When ordered Cs1.5Rb0.5AuP (Pm, no. 6) is calculated with PBEsol, the CBM effective mass is 0.38 m_e.
We ran r²SCAN on CdZnTe2 (P3m1) and found that its atomic volume is 32 Å³/atom.